Task: estimate the r2SCAN+rVV10 result for pseudomorphic W on Os(0001) (1 monolayer).
Answer: electron work function 5.47 eV, minimum first-layer–substrate Os distance 2.70 angstrom, Bader charge per atom in the first layer 0.26 e, magnitude of the Hirshfeld spin moment per top-layer atom 0.00 Bohr magnetons and Ed − EF of the surface layer 0.19 eV

Task: estimate the HSE06 on r2SCAN geometries result for a Ga atom (neighbours O at 1.82, 1.86 and 1.90 Å; nearest metal Ga at 2.94 Å; 4.78 Å from the defect) with the most spin in its sphere at an O vacancy holding one H (charge 0; as H on metal; the missing O was bonded to 3 Ga; nearest metals Ga at 1.8 Å, Ga at 1.8 Å, Ga at 1.9 Å, Ga at 3.1 Å and Ga at 3.7 Å) in amorphous Ga2O3 (remark: not checked against measurements; a learned potential made the glass; this method's Ga and In couplings were 30 to 70% too small in two measured radicals; the isotropic part lacks core polarization; this form is never the stable one in HSE06).
Answer: isotropic component of the ⁶⁹Ga hyperfine coupling tensor 2479 MHz, ⁶⁹Ga hyperfine tensor principal component with the smallest absolute value 2399 MHz, ⁶⁹Ga hyperfine principal value (intermediate in magnitude) 2403 MHz and principal ⁶⁹Ga hyperfine coupling constant of largest magnitude 2636 MHz

Task: estimate the optB88-vdW//rev-vdW-DF2 result for CH3OH(a) → CH3(a) + OH(a) on the rhodium (111) surface (remark: not checked against measurements).
Answer: surface reaction energy ΔE, each adsorbate in its own cell -0.08 eV

Task: estimate the scalar-relativistic ωB97M-V result for a two-atom system of uncharged Ti and Te in free space (zero of energy at infinitely separated atoms, lowest electronic state obtained) (remark: not checked against measurements).
Answer: interaction energy ΔE_int at 0.6 Å 1062.0 eV, interaction energy ΔE_int at 0.7 Å 622.1 eV, interaction energy ΔE_int at 0.8 Å 390.6 eV, interaction energy ΔE_int at 0.9 Å 258.1 eV, interaction energy ΔE_int at 1 Å 174.2 eV and interaction energy ΔE_int at 1.1 Å 117.7 eV

Task: estimate the r2SCAN+rVV10 result for tetragonal ZrO2 (P42/nmc) doped with nitrogen on 6.25% of the anion sites, charge-balanced by oxygen vacancies on 3.12% of the O sites (no external stress, supercell composition Zr32O58N4).
Answer: Bader charge of Zr (average) 2.67 e, Bader charge of O (average) -1.35 e and Bader charge of N (average) -1.75 e

Task: estimate the r2SCAN-D4//ωB97X-D3(BJ) result for the gas-phase dissociative electron attachment e⁻ + TiCp(NMe2)3 → TiCp(NMe2)2 + NMe2⁻ (remark: not checked against measurements).
Answer: thermochemical threshold at 0 K 2.36 eV

Q: What does transition-state theory on r2SCAN+rVV10 give for the reaction O-H* + MoOCl4 → O-MoOCl3* + HCl on disordered RuO2/Ru(0001) with 3.8 OH nm⁻², a stand-in for ruthenium's native oxide (10 Pa gas pressure, 1.57 nm² cell) (remark: this method missed its lab check on sticking probabilities; includes a rearrangement of the surface; its electronic state is in doubt; one patch of a glass that a learned potential made; other bonds change too; with estimated vibrations)?
A: The Arrhenius activation energy of the surface reaction starting from the adsorbed state at 250 °C is 0.86 eV, the log10(A / s⁻¹) for the reaction from the adsorbed state at 250 °C is 13.1 and the common logarithm of the forward reaction rate coefficient (per second, from the adsorbed state) at 250 °C is 4.9.

Q: What does a collision-limit estimate on ωB97M-V//PBE0-D3(BJ) give for the gas-phase reaction SiCl3(NH2) → SiCl2(NH2) + Cl (remark: not checked against measurements)?
A: The upper-limit estimate of log10(k∞ / s⁻¹) at T = 200 °C is -34.8, the upper-limit estimate of log10(k∞ / s⁻¹) at T = 300 °C is -25.7 and the upper-limit estimate of log10(k∞ / s⁻¹) at T = 400 °C is -19.4.

Task: estimate the ωB97X-D3(BJ) result for the product complex of the gas-phase silylation RuCl2(CO)3 + Si2H6 → Ru(SiH3)Cl(CO)3 + SiH3Cl (singlet).
Answer: distance between the Ru and Cl atoms whose bond is broken in the reaction 3.85 angstrom, Mayer bond order of the reaction's scissile Ru–Cl bond 0.00, distance between the two Si atoms of the breaking bond 5.17 angstrom, MBO of the breaking Si–Si bond 0.03, Ru–Si distance (bond formed in the reaction) 2.39 angstrom and Ru–Si Mayer BO (bond made in the reaction) 0.84

Q: What does LAK on r2SCAN geometries give for a Ga atom (bonded to 5 O; to 4 O without the defect; 3.87 Å from the defect) at interstitial H (charge -1; as a hydroxyl; nearest metals In at 2.5 Å, In at 2.6 Å, In at 2.7 Å, Zn at 2.8 Å and In at 2.8 Å) in non-crystalline In–Ga–Zn oxide with [In]:[Ga]:[Zn] = 3:1:1 (remark: such values missed their lab check; a learned potential made the glass; metals trap two of the electrons, and in HSE06 such forms are almost never as stable as charge +1; includes a lasting rearrangement of the glass)?
A: The ⁷¹Ga C_Q is -14.4 MHz.

Task: estimate the r2SCAN+rVV10 result for the reaction N-H* + Hf(NEtMe)4 → N-Hf(NEtMe)3* + HNEtMe (first ligand exchange) on NH2/H-terminated AlN(10-10), with one NH2 per surface Al and one H per surface N (surface cell area 0.93 nm²) (remark: crowded by its periodic images).
Answer: ZPE(TS) − ZPE(adsorbed state) -0.12 eV and difference in zero-point energy between the transition state and the separated reactants -0.09 eV

Q: What does HSE give for regular network O atom close to the interface of amorphous HfO2 on amorphous InGaZn4O7 (2.0 Å into the amorphous InGaZn4O7 from interface 2, total charge +1, reaction: O-H → H on another O, sought towards the channel's middle) (remark: one path at one site in one model; not checked against measurements)?
A: The ETS − EFS is 1.18 eV.

Task: estimate the HSE result for Mn substituting for Mo in free-standing monolayer 2H-MoTe2 (remark: a hybrid suits the metal reservoir poorly; a lower bound, as the guest's own compounds aren't counted; not checked against measurements).
Answer: uncharged-defect formation energy (Mo-rich, μ_Mn from bulk α-Mn) 1.22 eV and uncharged-defect formation energy (Te-rich, μ_Mn from bulk α-Mn) 0.22 eV

Task: estimate the optB88-vdW//r2SCAN+rVV10 result for the reaction [C5H13O2Si]* + Mo(PhEt)2 → [C5H13O2Si]Mo(PhEt)* + PhEt (Mo(PhEt)2 = bis(ethylbenzene)molybdenum) at a full inhibitor layer of trimethoxy(propyl)silane (bound by Si(nPr)(OMe)3 + H* → SiC5H13O2* + CH4O; 2.8 per nm²) on amorphous SiO2 with 4.1 OH per nm² (1.45 nm² cell) (remark: not checked against measurements; one patch of a glass that a learned potential made; the slab has a lower form).
Answer: overall reaction energy, separated reactants to separated products 1.77 eV

Q: What does rev-vdW-DF2 give for adsorbed cyclo-CH2CH2CH2CH2CH2 on the (110) surface of tungsten (remark: this method missed its lab check)?
A: The adsorption energy E_ads (negative = bound) is -0.58 eV and the reaction energy of formation from gaseous CH4 and gaseous H2 is 2.88 eV.

Task: estimate the harmonic transition-state theory on rev-vdW-DF2 result for SiCl2F2(a) → SiClF2(a) + Cl(a) on CoSi(100)-Co/Si (remark: this method missed its lab check on barriers; DFT didn't follow the whole path).
Answer: base-10 logarithm of the per-site reverse rate constant in s⁻¹ at 300 °C and unit coverages -0.2 and log10 of the reactive sticking coefficient at 300 °C -2.8

Task: estimate the DD-r2SCAN result for W on In's site next to interstitial F in InGaZnO4 in P2/m (with its cations ordered, in its lowest form at each charge) (remark: not checked against measurements).
Answer: lowest principal elastic dipole moment at charge +2 and EF = Ev (positive sign: defect expands the lattice) 4.3 eV, elastic dipole tensor, middle principal component, q = +2, EF at VBM, positive if the defect expands the lattice 9.8 eV and largest eigenvalue of the defect force-dipole tensor at charge +2, with the Fermi level at the valence band edge (positive when the defect expands the lattice) 17.7 eV

Task: estimate the rev-vdW-DF2 result for dissociation of adsorbed Al(CH3)Cl2 into Al(CH3)Cl* and Cl* on Al-terminated Al3Ti(110).
Answer: transition-state Al–Cl bond length for the bond being broken 3.28 angstrom, imaginary frequency of the transition state (magnitude, rigid slab) 65 cm^-1, q_ads(TS), net Bader charge -1.30 e and ZPE difference between transition state and initial state -0.01 eV

Task: estimate the r2SCAN+rVV10 with HSE06 band edges result for a Cu interstitial defect in triclinic ordered GeSe0.75S0.25 in P-1 (ordered phase of the alloy, optimal growth conditions for incorporation, Cu chemical potential -0.37 eV relative to its elemental reference) (remark: a lower state may be missing; not checked against measurements).
Answer: ΔEf(q = +1) with the Fermi energy at the VBM 0.45 eV and defect formation enthalpy with the Fermi energy at midgap 1.18 eV

Q: What does GGA-PBEsol give for wurtzite Al0.67Sc0.33N alloyed with Ga at 16.7% of the cation sites ((0001) film, biaxial strain ε = -2%, one quasi-random cation arrangement in an Al24Sc16Ga8N48 cell) (remark: not checked against measurements)?
A: The longitudinal acoustic velocity along c (open circuit) is 8.42 km/s.

Task: estimate the r²SCAN result for a vacancy of O in monoclinic HfO2 in P21/c (charge +2, on the O site with 3 Hf at 2.04 to 2.14 Å) (remark: such values missed their lab check).
Answer: initial-state O 1s core-level shift ΔEB with respect to the perfect crystal for the atom at 2.1 Å from the defect centre 0.94 eV, initial-state O 1s core-level shift ΔEB with respect to the perfect crystal for the atom at 2.4 Å from the defect centre 0.74 eV, initial-state O 1s core-level shift ΔEB with respect to the perfect crystal for the atom at 2.5 Å from the defect centre 0.64 eV, initial-state O 1s core-level binding-energy shift relative to the perfect crystal (single atom 2.7 Å from the defect center, lower value of the 2 inequivalent sites at that distance) 0.43 eV, average initial-state O 1s core-level shift (CLS, binding-energy scale) from pristine bulk for 2 atoms in the shell 2.7 Å from the defect center, higher in value of the shell's 2 environments 0.55 eV and initial-state O 1s core-level binding-energy shift relative to the perfect crystal (single atom 2.9 Å from the defect center, lower value of the 2 inequivalent sites at that distance) 0.39 eV

Q: What does PBEsol ΔSCF on r2SCAN geometries give for an O atom (bonded to 4 Hf at 2.13 to 2.37 Å; 2.0 Å from the defect's centre; 4.5 Å into the monoclinic HfO2(010) from the electrode's outer plane) at an O vacancy (4.4 Å into the monoclinic HfO2(010) from the electrode's outer plane) in a stack of metal-insulator-metal stack of monoclinic (010) HfO2 with (001) TiN electrodes and an additional oxygen dose of 7.5 × 10¹⁴ atoms/cm² (remark: atoms' shifts narrowly missed their lab check; one small model of the interface; the shift's zero is unsure by a few tenths of an eV)?
A: The O 1s core-level binding-energy shift ΔEB from the mean peak position 3 to 5.5 Å from the metal in monoclinic HfO2(010) with the defect absent is 0.76 eV, the O 1s core-level shift in the initial-state approximation, referenced to the average over sites 3–5.5 Å from the metal in defect-free m-HfO2(010) is 0.87 eV and the O 1s core-level shift due to final-state effects, taking as reference the mean line 3 to 5.5 Å from the metal in the defect-free monoclinic HfO2(010) film is -0.11 eV.

Task: estimate the PBEsol on rescaled r2SCAN geometries result for the B-N pair (interstitial B and interstitial N) in cubic aluminum in Fm-3m (supercell with 108 lattice sites) (remark: not checked against measurements; takes r2SCAN's k-mesh correction, which is too large for this functional).
Answer: binding energy Eb in the most energetically favorable arrangement identified (positive values indicate attraction) 0.212 eV

Q: What does GGA-PBEsol give for Pb impurity at the Σ9 (221)[1-10] symmetric tilt grain boundary in face-centered cubic Cu (one solute per 0.77 nm² of boundary area) (remark: only its sign in r2SCAN was checked against measurements)?
A: The Rice-Wang change in work of separation per solute atom, solute left in its as-cleaved position (negative if embrittling) is -1.65 eV.